DFT results

Q: What does r2SCAN + SOC give for In5Bi3 [I4/mcm] (r2SCAN structure) (remark: without dispersion, so weakly bound layers or chains may lie too far apart)?
A: The mean Fermi velocity v<sub>F</sub> is 4.60 ×10⁵ m/s.

Q: What does GGA-PBEsol give for KHgAs [P6<sub>3</sub>/mmc, no. 194] (at the r2SCAN equilibrium geometry) (remark: without dispersion, so weakly bound layers or chains may lie too far apart; its Fermi surface is small, so slight doping could change this greatly; it has a gap, or nearly one, in some functional, so may be no metal)?
A: The mean Fermi velocity v<sub>F</sub> is 4.21 ×10⁵ m/s.

Q: What does HSE give for AuCd<sub>3</sub> [P6<sub>3</sub>cm, no. 185] (at the r2SCAN equilibrium geometry)?
A: The mean Fermi velocity v<sub>F</sub> is 13.7 ×10⁵ m/s.

Task: estimate the GGA-PBEsol result for Ta<sub>5</sub>As<sub>4</sub> [I4/m, no. 87] (at the r2SCAN equilibrium geometry).
Answer: mean Fermi velocity v<sub>F</sub> 4.07 ×10⁵ m/s

Q: What does GGA-PBEsol give for Rb<sub>3</sub>Cu<sub>8</sub>S<sub>6</sub> [C2/m, no. 12] (r²SCAN geometry, b < c < a setting)?
A: The mean Fermi velocity v<sub>F</sub> is 2.27 ×10⁵ m/s.

Q: What does LAK give for TaFeP [Pnma, no. 62] (r2SCAN-optimized geometry with lattice parameters b < a < c)?
A: The mean Fermi velocity v<sub>F</sub> is 2.84 ×10⁵ m/s.

Task: estimate the LAK result for NiAs-type IrSb (at the r2SCAN equilibrium geometry) (remark: the lattice has imaginary phonons at 295 K in one or more functionals).
Answer: mean Fermi velocity v<sub>F</sub> 9.39 ×10⁵ m/s

Task: estimate the LAK result for hexagonal close-packed Ru (at the r2SCAN equilibrium geometry).
Answer: mean Fermi velocity v<sub>F</sub> 7.61 ×10⁵ m/s

Task: estimate the GGA-PBEsol result for Ca<sub>3</sub>Ga<sub>5</sub> [Cmcm, no. 63] (relaxed using the r2SCAN functional, a the shortest axis and c the longest).
Answer: mean Fermi velocity v<sub>F</sub> 5.21 ×10⁵ m/s

Q: What does HSE give for CaIrIn<sub>4</sub> [Pmma, no. 51] (r²SCAN geometry, b < c < a setting)?
A: The mean Fermi velocity v<sub>F</sub> is 8.71 ×10⁵ m/s.

Q: What does HSE give for MgCu<sub>2</sub> Laves phase (at the r2SCAN equilibrium geometry)?
A: The mean Fermi velocity v<sub>F</sub> is 12.1 ×10⁵ m/s.

Task: estimate the HSE result for SrNi2Sb2 [I4/mmm] (r2SCAN structure).
Answer: mean Fermi velocity v<sub>F</sub> 8.31 ×10⁵ m/s